At the r2SCAN level, rubidium magnesium gold selenide (RbMgAuSe2) (space group Cmme) (keeping the RbMgAuTe2 lattice) shows a mean electronic relative permittivity of 4.044 and a long-wavelength refractive index (mean over directions) of 2.011. According to PBE0, GaIn4As3P2 (space group R3m) (at 1 GPa) has a calculated band gap of 1.21 eV. At the PET-MAD-S 1.6 (machine-learned potential) level, Ti4CN (space group Cmmm) shows a volume of 12.7 Å³ per atom. According to HSE06, HfNb2N (space group P4/nmm) (+1% biaxial strain in the (001) plane) (remark: without LO-TO splitting) has a highest zone-center phonon frequency of 555 cm⁻¹. At the BEEF-vdW level, lanthanum lutetium indium fluoride (LaLuInF7) (space group Amm2) shows a mean electron effective mass of 1.22 electron masses. According to PET-MAD-S 1.6+D3(BJ) (machine-learned potential), Mg2Cd2HgSeTe4 (space group Cm) ((010) in-plane biaxial strain of -2%) has an energy relative to the unstrained cell of 4.942 meV/atom and a mean in-plane stress, positive in tension of -1.231 GPa. According to rVV10, PtTeO3 (space group P21/m) has a shear modulus (Hill average) of 18.57 GPa, a Young's modulus (Hill average) of 48.87 GPa, a highest zone-centre vibration of the computed cell of 651.3 cm⁻¹ and a Poisson's ratio (Hill average) of 0.316. According to PET-MAD-S 1.6 (machine-learned potential), the Sc-Cu-Ru-Rh compound Sc8CuRuRh2 (space group I4/mmm) has a volume of 19.4 Å³ per atom. According to PET-OMAD-S (machine-learned potential), the Ba-Ca-Zn-Ag compound BaCa3ZnAg (space group Imm2) has a transverse speed of sound in a polycrystal of 1.921 km/s and an elastic Debye temperature of 200.2 K. According to DD-r2SCANH, CsNaPH (space group P3m1) (at 3 GPa) has a calculated band gap of 3.04 eV. According to SevenNet-0 (machine-learned potential), iridium palladium arsenide (IrPd5As) (space group P4/mmm) has an elastic constant C44 of 61.73 GPa, a Poisson's ratio (Hill average) of 0.384, a longitudinal speed of sound in a polycrystal of 4.621 km/s, a transverse speed of sound in a polycrystal of 2.005 km/s and an elastic Debye temperature of 267.8 K. At the r2SCAN level, Mg2Cd2S3Te (space group R3m) shows a formation energy of -1.06 eV per atom.